1. Sc5SeS5 (C2/m): HISS theoretical bandgap 0.00 eV
2. Y3Cu2Zn4, (001) film, about 8 Å thick (on the ordered crystal's own axes), with La for the outermost Y: vdW-DF-cx theoretical bandgap 0.00 eV
3. RbKMgH$_4$ (I4mm, tetragonal): HSE theoretical bandgap 4.36 eV
4. GdNiAl(10-10) (P-62m, hexagonal), 5.9 Å thick layer: GGA-PBEsol theoretical bandgap 0.00 eV
5. V$_3$S$_4$ (trivanadium tetrasulfide) (P6$_3$/m, hexagonal): HSE theoretical bandgap 0.00 eV
6. BaSr$_2$Zn$_4$ (Immm, orthorhombic): HSE theoretical bandgap 0.00 eV
7. CuAlSTe (Cc, monoclinic): GW (G0W0@r2SCAN) theoretical bandgap 2.29 eV
8. orthorhombic chromium monoboride(100), 4.3 Å thick layer: HISS theoretical bandgap 0.00 eV [lab value: bulk CrB (orthorhombic, Bf type, Cmcm): band gap = 0 eV (metallic, no gap)]
9. TaW$_3$Mo$_4$Ru$_4$Pt$_4$ (Immm, orthorhombic): HISS theoretical bandgap 0.00 eV
10. Ca2GeS4 (Fddd): r2SCAN0 theoretical bandgap 4.14 eV
11. Mo$_3$WO$_6$ (R3, rhombohedral): HSE theoretical bandgap 0.00 eV
12. InGa$_3$Al$_2$N$_6$ (C2, monoclinic): HISS+SOC theoretical bandgap 3.93 eV